Computed values

| Compound | Symmetry | Case | Theory | Remark | Result |
|---|---|---|---|---|---|
| Mg6TiO8 | Cmcm, #63 | - | r²SCAN | - | calculated band gap 4.0 eV |
| Cu6SnSi2S9 | Cc, #9 | - | the study of doping limits (r²SCAN, against HSE06's band edges) | - | n-type doping limit below the conduction-band bottom 0.47 eV |
| Bi2TiO5 | Cm | no spin | r²SCAN | - | volume 15 Å³ per atom |
| La4YAu2Bi | I4/mcm, #140 | neutral bismuth vacancy | r²SCAN+rVV10 | - | change of the net moment by a vacancy 0.24 μB |
| Co3TeO6 | R3, #146 | - | r²SCAN+U+rVV10 | the magnetic order is undecided | net magnetic moment 0.0 μB per atom |
| GaSi4C4N | C2, #5 | - | r²SCAN | - | volume 10 Å³ per atom |
| HfTaSe4 | P2/m, #10 | - | r²SCAN+rVV10 | - | density 7.92 g/cm³; energy above competing phases 23 meV/atom; cohesive energy 5.52 eV/atom; states at Fermi level 0.24 per eV per atom |
| TaAg3Po4 | P-43m, #215 | - | r²SCAN+rVV10 | - | bulk modulus 20 GPa |
| GaAlO3 | C2/m | - | r²SCAN | - | density 4.86 g/cm³; energy above competing phases 13 meV/atom; cohesive energy 5.68 eV/atom |
| CsTa14W20Sb4 | P4/mmm | - | r²SCAN | - | flatness of the equilibrium shape 8.57 |
| Nb2GeN | Cmcm, #63 | (010)-oriented surface | r²SCAN | - | work function 4.8 eV |
| NaTa6W7Sb2 | P4/mmm, #123 | - | r²SCAN | - | bulk modulus 143 GPa |
| ScTiNiSi2 | Pmmn, #59 | - | r²SCAN | - | volume 15 Å³ per atom |
| HfTi2VO6 | R3, #146 | - | r²SCAN | - | volume 11 Å³ per atom |
| NaMoO3 | Cmcm, #63 | (131)-oriented surface | r²SCAN | - | surface energy 0.7 J/m² |
| AuIn17Sb6S36 | Pm, #6 | - | HSEsol | - | calculated band gap with spin-orbit coupling 1.71 eV; density 4.84 g/cm³; energy above competing phases 45 meV/atom |
| Ho2Zn(SO4)2(TeO3)2 | P-1, #2 | - | r²SCAN | - | formation energy -2.1 eV per atom |
| CaPt3O6 | Cmmm | - | HSE06 | - | calculated band gap 1.1 eV |
| Ru8Al3Ge4Si3 | P4mm, #99 | (001)-oriented surface | r²SCAN | - | surface energy 1.4 J/m² |
| Y4Bi4PdSn7O28 | P1 | - | r²SCANh | - | formation energy -2.1 eV per atom |
| NaMg3Pt2Ga2 | P3m1, #156 | - | RPA on RPBE's orbitals, for r²SCAN's lowest face | - | surface energy by the RPA 0.46 J/m² |
| Mg2CdTe3 | Pnnm, #58 | - | DD-RSH-CAM | - | calculated band gap by DD-RSH-CAM 3.26 eV |
| cubic SrTiO3 | Pm-3m | ion: O, by: vacancy, directions: 3 | a search for hops corrected in HSE06 (with a learned potential, which alone relaxed some or all structures) | here with no correction for the supercell's size | migration barrier for O by vacancies in all three directions, by HSE06 0.35 eV |
| Zr2WOs3 | R-3m, #166 | (10-14)-oriented surface | r²SCAN | - | surface energy 2.8 J/m² |